Computed values

| Crystal | Symmetry | System | Functional | Result |
|---|---|---|---|---|
| MoHfSi | Pnma | +1.12% [100]/[010] shear strain | DFT-PBEsol | average nearest-neighbor distance 2.562 Å; shortest Si–neighbor distance in the first coordination shell 2.493 Å; maximum first-shell bond length around silicon 2.879 Å |
| VO2 | I4/mmm | +3% strain along [001], no Poisson relaxation | DFT-PBEsol | average nearest-neighbor distance 1.778 Å; shortest V–neighbor distance in the first coordination shell 1.776 Å; maximum first-shell bond length around vanadium 1.783 Å |
| InAuAsCl | Pmn21 | lattice fixed to that of AuInPCl | PBE+D3(BJ) | average nearest-neighbor distance 2.484 Å; ⟨dNN⟩ (As site, 4-fold coordination) 2.614 Å |
| hexagonal-diamond Ge | P63/mmc | +3% [1-100]/[0001] shear strain | DFT-PBE | average nearest-neighbor distance 2.486 Å; shortest Ge–neighbor distance in the first coordination shell 2.483 Å; maximum first-shell bond length around germanium 2.508 Å |
| Ga6PAs3Sb2 | P3m1 | lattice fixed to that of In6PAs3Sb2 | DFT-PBE | average nearest-neighbor distance 2.697 Å; d_avg (Ga site to first-shell neighbours) 2.799 Å |
| willemite-II Si3N4 | - | +3% equibiaxial strain in (001), other strain components zero | DFT-PBE | average nearest-neighbor distance 1.788 Å; shortest N–neighbor distance in the first coordination shell 1.787 Å; maximum first-shell bond length around nitrogen 1.795 Å |
| NiCoRuSi6 | P3m1 | +1.5% [11-20]/[0001] shear strain | DFT-PBEsol | average nearest-neighbor distance 2.318 Å; shortest Si–neighbor distance in the first coordination shell 2.264 Å; maximum first-shell bond length around silicon 2.916 Å |
| PtSTe | P-6m2 | on the lattice of WSTe | PBE+D3(BJ) | average nearest-neighbor distance 2.599 Å; ⟨dNN⟩ (Pt site, 6-fold coordination) 2.599 Å |